* monoclinic Al7BN8 [#8], substitutional indium on the boron site (InB), alloy with an ordered atomic arrangement: DD-RSH-CAM distance from the In atom to its nearest neighbour, N (charge 0) 2.12 Å, displacement of the In atom from the lattice site (charge 0) 0.09 Å, distance from the In atom to its nearest neighbour, N (charge -2) 2.20 Å, displacement of the In atom from the lattice site (charge -2) 0.21 Å
* aluminum nitride, substitutional indium on the aluminum site (InAl): DD-RSH-CAM distance from the In atom to its nearest neighbour, N (charge 0) 2.09 Å, displacement of the In atom from the lattice site (charge 0) 0.01 Å, distance from the In atom to its nearest neighbour, N (charge -2) 2.21 Å, displacement of the In atom from the lattice site (charge -2) 0.08 Å